Cd2Hg4S3Se3 [Cm]
functional: r2SCAN
formation energy: -0.39 eV per atom

Nb$_3$B$_4$ [C2/m]
functional: r2SCAN+SOC
density of states within about 0.4 eV of the Fermi level: 0.287 states/eV per atom

Ga$_7$Zn$_2$Ca$_2$Sr [R$\bar{3}$m]
functional: PET-OMat-S (machine-learned potential)
bulk modulus: 45 GPa

AgSb3 [R-3m], (10-10) surface, 12.1 Å film
functional: PBEsol
surface energy: 0.54 J/m²

Cr$_3$N$_2$, (0001) slab, about 7 Å thick, with O for the outermost N
functional: TM
calculated band gap: 0.00 eV

GaAl$_3$N$_4$ [P3m1], neutral N vacancy defect (site 4 of 4), 32-atom cell
functional: r2SCAN
remark: doubtful
net spin moment of the cell: 0.188 μB
largest spin moment on one atom: 0.013 μB

PuSb [Fm-3m], (001) surface, 12.3 Å film
functional: HSE06
net magnetic moment: 2.50 μB per atom

Ta2Zn3Al3 [Pmmm], Ga substituting for Zn (next to 4 Al, 4 Ta and 4 Zn), 1 in 12
functional: r2SCAN
substitution energy: 0.20 eV